DFT results

trigonal ordered Cs1.5Na0.5BeH4 (#164)
functional: r²SCAN
mean electron mass: 0.77 electron masses

monoclinic ordered In0.125Ga0.875N (#8)
functional: r²SCAN
mean electron mass: 0.17 electron masses

triclinic C12H10Cu3N36O2 (#2)
functional: r2SCAN+rVV10
mean electron mass: 5.60 electron masses

hexagonal Ba3Sr3Sb4As2 (#189)
functional: r2SCAN+rVV10
mean electron mass: 0.15 electron masses